DFT results

Calculations on Ba2Ag3InAl4 in P-4m2 with HSEsol yield a density of states within about 0.4 eV of the Fermi energy of 0.475 states/eV per atom. With r2SCAN0, we obtain for the point defect Sr_i^{0} in SrMnTeO6 in P312 (27-atom supercell) a theoretical width of the largest electronic gap close to E_F of 4.097 eV, a theoretical HOMO-LUMO gap of 4.097 eV, a net spin magnetisation per cell of 11 μ_B and a maximum spin magnetic moment on a single atom of 3.494 μ_B. Calculations on the point defect Ga_Hf^{0} in Hf3Zr7Ga3Sb3 in P-62m (pure-element reservoirs, 32-atom supercell) with MACE-MPA-0 (machine-learned potential) yield a ΔE_f of 1.02 eV. With DFT-PBEsol, we obtain for a RaGaAs(11-20) slab in P3m1 (d_slab = 8.7 Å) a VBM depth below vacuum of 3.13 eV. Calculations on a Ta4Ga2N(100) slab in Pbam (d_slab = 7.2 Å) with DFT-PBEsol yield a surface energy σ of 2.63 J/m^2. With MS-B86bl, we obtain for a neutral V interstitial in VW2TaS8 in P3m1 (36-atom cell) a density of states within about 0.4 eV of the Fermi energy of 0.429 states/eV per atom, a spin polarization near E_F of 2.65 %, a net spin magnetisation per cell of 7.585 μ_B and a maximum spin magnetic moment on a single atom of 2.794 μ_B. Calculations on YPd5Te in P4/mmm with SCAN+rVV10 yield a density of states within about 0.4 eV of the Fermi energy of 0.341 states/eV per atom. With DFT-r2SCAN, we obtain for a (001) film of BaY3Ru (about 13 Å thick (on the ordered crystal's own axes), with La for the outermost Ba) a vacuum work function of 3.09 eV. With MS0, we obtain for the point defect V_W^{0} in WMo5Al2 in P-4m2 (32-atom supercell) a density of states within about 0.4 eV of the Fermi energy of 0.528 states/eV per atom. Calculations on a BaCaCdAs2(010) slab in Cmc21 (d_slab = 8.8 Å) with HISS (remark: doubtful: it includes the strain energy of another functional's geometry) yield a surface energy σ of 0.69 J/m^2. Calculations on the point defect Hg_Al in Ti3Al in Pm-3n (site fraction 1/8) with DFT-r2SCAN yield a substitution energy of 0.21 eV. With DFT-PBEsol, we obtain for a Fe4GaAl5(110) slab in P4/mmm (d_slab = 6.2 Å) a vacuum work function of 4.58 eV. Calculations on a HfTaAg(001) slab in P4/nmm (d_slab = 9.6 Å) with DFT-PBEsol yield a density of states within about 0.2 eV of the Fermi energy of 1.246 states/eV per atom. Calculations on a LaTi2Rh2(100) slab in I4/mmm (d_slab = 6.4 Å) with DFT-HSE06 yield a vacuum work function of 3.58 eV. With DSH, we obtain for the point defect V_Sb^{0} in FrNa2SbS4 in I-42m (32-atom supercell) (remark: doubtful) a theoretical width of the largest electronic gap close to E_F of 1.466 eV. Calculations on the point defect S_Se (3-fold site) in a sheet of Bi2Se2Te (7.14% S doping) with BLYP (remark: doubtful) yield a VBM depth below vacuum of 5.12 eV. With DFT-r2SCAN, we obtain for a LaInOSe2(110) slab in Aem2 (d_slab = 7.9 Å) a VBM depth below vacuum of 5.59 eV. With DFT-PBEsol, we obtain for the (100) surface of TaCo2Ni in I-4m2 (5.4 Å film) a net magnetic moment μ of 0.46 μB/atom. Calculations on a 2D sheet of Sn3TeSeS4 with DFT (LDA) yield an enthalpy of formation of -0.33 eV per atom. With DFT-r2SCAN, we obtain for a Ti5WRu6(001) slab in Immm (d_slab = 6.5 Å) a vacuum work function of 4.56 eV. Calculations on a (311)-oriented slab of Ag (approx. thickness 10 Å, Pt instead of the outermost Ag) with DFT-r2SCAN yield a density of states within about 0.2 eV of the Fermi energy of 0.409 states/eV per atom. Calculations on Nb2AgF12 in P-1 with r2SCAN-L (remark: doubtful: it includes the strain energy of another functional's geometry) yield an enthalpy of formation of -2.80 eV per atom. With HSE12s, we obtain for a 2D sheet of VCdI4 in C2/m (1 ML) a VBM depth below vacuum of 6.64 eV. With DFT-HSE06, we obtain for a neutral Cd-on-Mg antisite (site 1 of 3) in Mg3Cd3S4Te2 in Pm (48-atom cell) a mean radial displacement of the defect's first coordination shell (positive outward) of 0.076 angstrom and a maximum host-atom displacement Δr_max of 0.091 angstrom. With PET-OMat-S (machine-learned potential), we obtain for the point defect Al_P^{0} (site 2 of 5) in AlB6P5As2 in Cm (pure-element reservoirs, 42-atom supercell) a ΔE_f of 2.27 eV. With MS-B86bl, we obtain for AlGa3P2As2 in P-1 (remark: doubtful: it includes the strain energy of another functional's geometry) an energy relative to the composition-weighted average of Ga2PAs and Al2PAs in their P21/m forms of -6.018 meV atom⁻¹. Calculations on Al6AsSb5 in C2 with DFT-PBEsol yield an enthalpy of formation of -0.16 eV per atom. Calculations on V2Ru in Cmcm with DFT-PBEsol yield a volume of 13.0 A^3/atom. Calculations on vanadium at the Co position in B2 CoFe (site fraction 1/16) with PET-OMat-S (machine-learned potential) yield a substitution energy of 0.00 eV. With MS-B86bl, we obtain for a neutral La interstitial in LaNiGe in P4/nmm (24-atom cell) a density of states within about 0.4 eV of the Fermi energy of 0.705 states/eV per atom. With WC, we obtain for a Ti3TaIn2(110) slab in P4/mmm (d_slab = 4.6 Å) a density of states within about 0.2 eV of the Fermi energy of 1.482 states/eV per atom. Calculations on MgZnHg4Se6 in Cm with N12 yield a volume of 27.6 A^3/atom.